Calculated properties

When Cu9 Sc2 Zr1 in R3̄m is calculated with r²SCAN, the product of resistivity and electron mean free path along the least favourable axis is 13.2 ×10⁻¹⁶ Ω m².

When Rh2 Si3 Y3 in Cmcm is calculated with r²SCAN, the product of resistivity and electron mean free path along the least favourable axis is 39.5 ×10⁻¹⁶ Ω m².

When Ca2 In2 Mg15 in R3̄m is calculated with r²SCAN, the product of resistivity and electron mean free path along the least favourable axis is 27.5 ×10⁻¹⁶ Ω m².

When Au2 Ba1 Ga1 Ge1 in I4̄m2 is calculated with r²SCAN, the product of resistivity and electron mean free path along the least favourable axis is 34.0 ×10⁻¹⁶ Ω m².